DFT results

compound  symmetry  system  functional  remark  result
La3Sc2Ge3  P63/mcm  Lu substituting for Sc, 1 in 8  PET-OMAD-S (machine-learned potential)  -  energy of substitution -0.12 eV
AuAg2 intermetallic  #139  point defect Pt_Ag, substitution level 1/18  DFT (LDA)  doubtful: it includes the strain energy of another functional's geometry  energy of substitution -0.09 eV
thortveitite-type In2Si2O7  -  point defect W_Si, substitution level 1/6  r²SCAN+rVV10  -  calculated widest band gap in the vicinity of the Fermi level 3.174 eV; calculated energy gap between occupied and unoccupied states 0.000 eV
WPt6Ni intermetallic  #123  neutral point defect Vac_Pt (next to 8 Pt and 4 W), 32-atom cell, chemical potentials of the pure elements  DFT-HSE06  doubtful: it includes the strain energy of another functional's geometry  E_form 1.48 eV
Mg3Y3IrPt2 intermetallic  #189  (10-10) face, slab thickness = 18.9 Å  DFT (LDA)  -  N(E) within ~0.2 eV of EF 0.681 states/eV per atom
CsVSe2 (cesium vanadium selenide)  #15  (001) face, slab thickness = 5.3 Å  r²SCAN+rVV10  -  maximum atom-resolved spin moment 1.863 μB
HfAu4Hg  C2/m  -  MACE-MPA-0 (machine-learned potential)  doubtful: it relaxed to a cell whose proportions differ from the given one's by over 8%  polycrystalline shear modulus in the Voigt-Reuss-Hill approximation 25.37 GPa; Young's modulus E in the Hill approximation 70.07 GPa; Poisson's ratio νH in the Hill approximation 0.381; polycrystalline longitudinal sound velocity 2.822 km s⁻¹; transverse sound velocity vt of the polycrystalline aggregate 1.237 km s⁻¹; elastic Debye temperature θD 154.5 K
PoSe3  #229  (001) face, slab thickness = 11.7 Å  SCAN+rVV10  doubtful  vacuum work function 5.15 eV
HfFe4Ge2 (hafnium iron germanide)  #136  -  DFT-r2SCAN  -  lattice constant a 7.003 Å; length of lattice vector c 3.989 Å; theoretical density 9.290 g cm⁻³; mean nearest-neighbour (NN) spacing 2.489 Å; shortest interatomic distance 2.423 Å
ScZrZn2 intermetallic  #123  neutral point defect Zn_Zr, calculated in a cell of 32 atoms  DFT-r2SCAN  -  largest displacement magnitude among host-lattice atoms 0.114 Å
Ga2TeS  #10  -  HSE12  -  calculated Eg 1.62 eV
Sc3IrRh2Sn3 intermetallic  #189  -  PET-OMAD-S (machine-learned potential)  -  polycrystalline shear modulus in the Voigt-Reuss-Hill approximation 46.07 GPa; Young's modulus E in the Hill approximation 123.2 GPa; C11 205.9 GPa; C12 110.6 GPa; C13 108.6 GPa; C33 122.3 GPa